TaMo3 (Fm-3m)
functional: EAM (force field)
Debye temperature (elastic): 395.2 K

zincblende SiGe, (110) surface plane, 9.8 Å film with H-terminated surfaces
functional: revPBE
calculated E_gap: 1.15 eV
observed: Si0.5Ge0.5 (alloy, amorphous): optical gap 1.43 eV (film, hydrogenated a-Si,Ge:H, about 50 at.% Ge, magnetron sputtered, Tauc plot)

Hf7TiC4N4 (No. 25), tungsten-for-hafnium substitution (site 5 of 5), 1 of 14 replaced
functional: WC
remark: doubtful: it includes the strain energy of another functional's geometry
substitutional energy: 3.46 eV

SrMg2N2 (No. 164), neutral native strontium interstitial, 30-atom supercell
functional: DFT (PBE)
remark: doubtful: the moment doesn't fit the electron count, so bands are partly filled on this k-mesh
total spin magnetic moment of the cell: 0.939 μB
highest spin magnetic moment among all atomic sites: 0.037 μB

W3MoS8 (No. 25), neutral lithium at an interstitial site, 24-atom supercell
functional: PBE+D3(BJ)
largest host-atom relaxation distance: 0.078 Å

NaFeAs (sodium iron arsenide) (No. 129), neutral sodium vacancy, 24-atom supercell
functional: DFT (PBEsol)
average outward breathing displacement of the defect's nearest neighbours: -0.011 Å
largest host-atom relaxation distance: 0.101 Å

galena (lead sulfide), neutral lead vacancy, Pb-rich limit, 32-atom supercell
functional: BLYP
remark: doubtful: it includes the strain energy of another functional's geometry
energy of formation: 1.67 eV

NaBiZr2O6 (C2/m)
functional: TPSS
remark: doubtful: it includes the strain energy of another functional's geometry
enthalpy of formation: -2.54 eV/atom